## wurtzite GaN [P6<sub>3</sub>mc], Mn<sub>Ga</sub>-Zn<sub>Ga</sub> complex, charge 0, spin 3/2, about Cs symmetry, nucleus: Ga with 4 N at 1.91 to 2.00 Å, 3.2 Å from the atom with the most spin, mean of 2 alike
hybrid DFT (HSE06) results
quadrupole coupling eQVzz/h of ⁶⁹Ga: 17.0 MHz
field-gradient asymmetry η: 0.79
net spin on the atom (in its Voronoi cell): 0.010 electrons
net s spin on the atom (in its PAW sphere): 0.004 electrons
net p spin on the atom (in its PAW sphere): 0.007 electrons

## β-Ga2O3 [C2/m], Os on Ga's site, charge +2, spin 3/2, on the Ga site with 6 O at a mean 2.00 Å, about Cs symmetry, nucleus: Ga with 4 O at 1.81 to 1.93 Å, 3.47 Å from the atom with the most spin, mean of 2 alike
hybrid DFT (HSE06) results
quadrupole coupling eQVzz/h of ⁶⁹Ga: 29.6 MHz
field-gradient asymmetry η: 0.17
net spin on the atom (in its Voronoi cell): 0.004 electrons
net s spin on the atom (in its PAW sphere): 0.001 electrons
net p spin on the atom (in its PAW sphere): 0.002 electrons
net d spin on the atom (in its PAW sphere): 0.001 electrons